Task: estimate the PBEsol result for NaCl-type indium(II) selenide (+1.5% biaxial strain in the (001) plane).
Answer: DOS near EF (about ±0.2 eV) 0.479 states/eV per atom and Fermi-surface average of vF 8.584 10⁵ m/s

Task: estimate the r²SCAN result for PoTeSe₄ (No. 5).
Answer: directionally averaged hole effective mass (harmonic mean) 0.264 m_e

Q: What does PBEsol give for ZnPtHfMg (No. 216) (at 10 GPa)?
A: The average volume per atom is 15.6 Å³/atom.

Q: What does HISS give for NbGeP (No. 129)?
A: The bulk modulus B is 182 GPa.

Task: estimate the rVV10 result for Ge3S4Se2 (P3m1).
Answer: average volume per atom 21.5 Å³/atom

Q: What does PBEsol give for Ca3PCl3 (Cmmm)?
A: The formation energy per atom is -2.08 eV per atom.

Q: What does PBEsol give for CdLiRbF₆ (No. 149)?
A: The formation energy per atom is -1.91 eV per atom.

Task: estimate the PBEsol result for Ca2NCl (R-3m).
Answer: formation energy per atom -1.67 eV per atom